DFT results

DFT-HSE06 predicts that an oxygen-on-nitrogen substitution (ON) in w-AlN (M$_{tot}$ = 0 μ_B at q = +1, M$_{tot}$ = 1 μ_B at q = 0) (remark: one charge is never the lowest (negative U)) has a configuration-coordinate difference ΔQ between the q = +1 and q = 0 equilibrium geometries of 1.93 amu^½ Å and a largest atomic displacement between the +1 and 0 charge states of 0.24 Å. DFT-HSE06 gives S on O's site next to a vacancy of O in monoclinic HfO2 (space group P21/c) (on the O site with 3 Hf neighbours at a mean 2.08 Å and the O site with 3 Hf neighbours at a mean 2.08 Å, net spin 1 μB at charge +3 and 0 μB at charge +2, in a metastable form at charge +2) (remark: it has rearranged away from the named sites; one charge is never the lowest (negative U)) a configuration-coordinate difference ΔQ between the q = +3 and q = +2 equilibrium geometries of 2.92 amu^½ Å and a largest atomic displacement between the +3 and +2 charge states of 0.25 Å. DFT-HSE06 predicts that an In vacancy near the interface of HfO$_2$ on an In-terminated InAs(001) surface ((2 As, 2 O)-coordinated site in InAs, d = 1.0 Å from interface 2, lower cation-terminated (001) face in contact with HfO$_2$) (remark: one site in one model; a metastable level; the defect moves or rebonds away from this site; this method missed its lab check; includes rebonding) has a configuration-coordinate difference ΔQ between the +2 and +1 charge states of 12.7 amu^½ Å. HISS predicts that a gallium-on-zinc antisite complexed with an indium monovacancy (GaZn–VIn) in monoclinic InGaZnO$_4$ (space group P2/m) (cation-ordered model, 6-fold O-coordinated In site, mean neighbour distance 2.19 Å, spin moment 1 μB at charge +1 and 2 μB at charge 0, higher-energy local minimum at charge +1) (remark: may be a broken-symmetry spin state; one charge is never the lowest (negative U); the same atoms are lower as another defect) has a configuration-coordinate difference ΔQ between the q = +1 and q = 0 equilibrium geometries of 3.58 amu^½ Å and a largest atomic displacement between the +1 and 0 charge states of 0.23 Å. HISS predicts that a chlorine-on-carbon substitution complexed with the hydrogen interstitial (Cl$_{\mathrm{C}}$–H$_{\mathrm{i}}$) in 4H-SiC (quasi-cubic (k) C site, total magnetic moment 1 μB for q = +1 and 0 μB for q = 0, metastable configuration for q = 0) (remark: depends on the cell's size) has a configuration-coordinate difference ΔQ between the q = +1 and q = 0 equilibrium geometries of 1.10 amu^½ Å and a largest atomic displacement between the +1 and 0 charge states of 0.14 Å. DD-r2SCAN gives a zirconium-on-aluminum substitution (ZrAl) in corundum (Al$_2$O$_3$) (M$_{tot}$ = 1 μ_B at q = 0, M$_{tot}$ = 2 μ_B at q = -1) a configuration-coordinate difference ΔQ between the q = 0 and q = -1 equilibrium geometries of 1.25 amu^½ Å and a largest atomic displacement between the 0 and -1 charge states of 0.10 Å. DFT-HSE06 predicts that H interstitial near the Ge(001) interface with Al$_2$O$_3$ (3.9 Å into the Ge from interface 1, the upper (001) face of Ge against Al$_2$O$_3$, bonded to 2 Ge at charge +1, bonded to 1 Ge at charge -1) (remark: one site in one model; this method missed its lab check; includes rebonding) has a configuration-coordinate difference ΔQ between the +1 and -1 charge states of 8.8 amu^½ Å. DFT-r2SCAN predicts that a zirconium-on-gallium substitution complexed with a gallium monovacancy (ZrGa–VGa) in β-Ga$_2$O$_3$ (space group C2/m) (Ga sites: CN = 4 to O, d$_{avg}$ = 1.84 Å, and CN = 4 to O, d$_{avg}$ = 1.84 Å, M = 2 μB (q = +2), 1 μB (q = +1)) (remark: the same atoms are lower as another defect; one charge is never the lowest (negative U); the spin is unsure; the pair isn't bound at some charges) has a configuration-coordinate difference ΔQ between the q = +2 and q = +1 equilibrium geometries of 6.73 amu^½ Å and a largest atomic displacement between the +2 and +1 charge states of 0.64 Å.